At the PBEsol level, a single Ir adatom on Mo(100) (remark: the same calculation in r2SCAN+rVV10 missed its lab check on barriers) shows a hopping barrier along the easiest diffusion direction of 1.423 eV and an activation energy for adatom exchange with a surface atom of 1.030 eV.

According to PBEsol, isolated W(ads) on biaxially strained Rh(111) (ε = −3%, compressive) (remark: not checked against measurements) has a hopping barrier along the easiest diffusion direction of 0.369 eV.

At the PBEsol level, a single Pt atom adsorbed on the Ir(111) surface at a biaxial tensile strain of 1.5% (remark: not checked against measurements) shows a hopping barrier along the easiest diffusion direction of 0.254 eV.

According to PBEsol, one adsorbed Nb atom on an W(110) substrate (remark: the same calculation in r2SCAN+rVV10 missed its lab check on barriers) has a hopping barrier along the easiest diffusion direction of 0.645 eV.

At the PBEsol level, isolated Ag(ads) on biaxially strained Al(111) (ε = −1.5%, compressive) (remark: not checked against measurements) shows a hopping barrier along the easiest diffusion direction of 0.060 eV.